At the HSE06 hybrid DFT level, ZrSnSi$_{2}$O$_{8}$ (I-4) (-3% (001) biaxial strain) shows a calculated smallest valence-to-conduction band gap at the same k-point of 5.133 eV and an optical transition energy (median) of 12.12 eV.

At the DFT (PBEsol) level, Ba$_{5}$AuZn$_{4}$ (P4/mmm) (+1.5% [100] uniaxial strain) (remark: doubtful) shows an energy difference ΔE with respect to the unstrained lattice of 0.816 meV/atom.

At the PET-OMat-S (machine-learned potential) level, ordered Sc$_{3}$Cu$_{2}$Al$_{0.5}$In$_{0.5}$ (Fmmm) shows a volume of 18.5 Å³/atom.

According to vdW-DF-cx, TiCoCu (I4mm) (remark: doubtful: it includes the strain energy of another functional's geometry) has a relative energy vs. the Cmcm polymorph of 68.32 meV/atom.

According to r2SCAN meta-GGA, SnSi$_{6}$CGe$_{6}$ (Cm) has a volume of 20.2 Å³/atom.

At the PET-MAD-S 1.6 (machine-learned potential) level, ordered In$_{0.25}$Al$_{0.75}$As$_{0.5}$Sb$_{0.5}$ (P3m1) (remark: without LO-TO splitting) shows a top zone-centre optical mode of 361 cm⁻¹.

According to DFT (PBEsol), IrRhNi$_{4}$Al$_{6}$ (I4mm) (remark: without LO-TO splitting) has a top zone-centre optical mode of 379 cm⁻¹.

According to DFT (PBEsol), Ti$_{7}$Sb (I4/mmm) has a heat of formation of -0.18 eV/atom.

According to DFT-LDA, Ca$_{6}$VSO$_{7}$ (F-43m) (remark: doubtful: the average over energy may be far from the value at the Fermi level itself, and can even change the other way) has a mean density of states in a window of roughly ±0.4 eV centred on E$_{F}$ of 0.279 states/eV per atom.

According to DFT (PBEsol), SrPdFeAs$_{2}$ (F222) has a length of lattice vector a of 5.862 Å, a lattice parameter b of 5.868 Å, a cell length c of 11.18 Å, a mass density of 6.906 g/cm³ and an avg. NN distance r$_{NN}$ of 2.615 Å.

At the MACE-MPA-0 (machine-learned potential) level, Pb$_{3}$Sn$_{2}$SSe$_{4}$ (R3m) shows a volume of 28.6 Å³/atom.

At the r2SCAN meta-GGA level, PtCu$_{5}$Al$_{4}$ (P3m1) (under biaxial strain of -3.6% in the (0001) plane, other dimensions fixed) shows an avg. NN distance r$_{NN}$ of 2.534 Å, a shortest bond length from Al to its first coordination sphere of 2.501 Å and a maximum first-shell bond length around aluminum of 2.814 Å.

At the DFT (PBEsol) level, TiSi2O6 (C2) (+1.2% uniaxial strain along [010]) shows a calculated smallest valence-to-conduction band gap at the same k-point of 4.392 eV.

At the r2SCAN meta-GGA level, Sr$_{2}$IrPtSi$_{2}$ (P-4m2) shows a calculated VBM–CBM gap of 0.00 eV.

At the DFT (PBEsol) level, EuNi5 (P6/mmm) shows a heat of formation of -0.18 eV/atom.

At the WC level, 8H-silicon carbide (-1.6% (11-20) biaxial strain) shows a directionally averaged hole effective mass (harmonic mean) of 0.588 m₀. Measurements on unstrained SiC (phase not stated) find a hole mass of 1 m_e.